Computed values

Zn3PdO4 (P42/mmc) by HSE06 hybrid DFT -> calculated band gap 1.79 eV
Li4Be3ZnSb4 (I-42m) by HSE06 hybrid DFT -> calculated band gap 1.36 eV
K2MgH4 (Pnma) by HSEsol -> calculated band gap 4.90 eV
LiCoMnO4 (P4122) by r²SCANh -> calculated band gap 2.92 eV
Ta4MoC5 (I4/m) by r2SCAN meta-GGA -> calculated band gap 0.00 eV
AgIn31P31I (R3m) by HSE06 hybrid DFT -> calculated band gap 1.14 eV
Sr7PbO8 (Fm-3m) by HSE06 hybrid DFT -> calculated band gap 3.82 eV
CaSnSe2 (P4/mmm) by r²SCAN+rVV10 -> calculated band gap 0.00 eV
CsLiO (Pnma) by G0W0 with spin-orbit coupling -> calculated band gap 4.41 eV
CuGeSiO5 (Pnma) by r²SCAN+U+rVV10 -> calculated band gap 2.80 eV
Li6Cd2ZnSi3Se12 (Pc) by HSE06 hybrid DFT -> calculated band gap 3.59 eV
PbAl2O4 (lead aluminate) (P1) by HSE06 hybrid DFT -> calculated band gap 5.06 eV
Li31Zr16N31 (P3m1) by r2SCAN meta-GGA -> calculated band gap 1.09 eV
AgPb2Nb3O10 (Imm2) by HSEsol -> calculated band gap 1.25 eV
Ga15TiSn7IrO40 (P1) by r²SCANh -> calculated band gap 1.72 eV
Ba4Sb2O (I4mm) by an optimally tuned hybrid with spin-orbit coupling -> calculated band gap 1.24 eV
Ba3Pd2Te (Cmmm) by r²SCAN+rVV10 -> calculated band gap 0.00 eV
Rb4GeO3(O2) (P-1) by HSE06 hybrid DFT -> calculated band gap 3.95 eV
Mn3Pd6Sn (C2/m) by r2SCAN meta-GGA -> calculated band gap 0.00 eV
Cu16ZnGa15Se16S15I (P1), non-spin-polarized by r²SCANh -> calculated band gap 1.61 eV
Tl2WO4 (thallium(I) tungstate) (C2) by HSE06 hybrid DFT -> calculated band gap 4.09 eV
rock-salt manganese monosulfide by HSE06 hybrid DFT -> calculated band gap 2.94 eV
PbBi4Si5O18 (Pm) by HSE06 hybrid DFT -> calculated band gap 3.27 eV
PbNiO2 (Imma) by HSE06 hybrid DFT -> calculated band gap 1.50 eV
CaZn(CO3)2 (R-3) by HSE06 hybrid DFT -> calculated band gap 6.18 eV
K6Pt2(HSO3)(HSeO3)(SO3)2Cl4 (P1) by r2SCAN meta-GGA -> calculated band gap 3.14 eV
Ge2P2Se6 (P2_1/c) by HSE06+D3 -> calculated band gap 2.14 eV
Sr3Rh4 (Immm) by DFT (PBEsol) -> calculated band gap 0.00 eV
SmThGe2 (Cmcm) by r2SCAN meta-GGA (remark: 4f levels left out) -> calculated band gap 0.00 eV
Cu2CdGeTeS3 (Cm) by HSE06 hybrid DFT -> calculated band gap 1.24 eV
Lu15CoTi8O40 (P1), no spin by r²SCANh -> calculated band gap 3.23 eV
BiAuO2 (Immm) by HSE06 with spin-orbit coupling -> calculated band gap 0.74 eV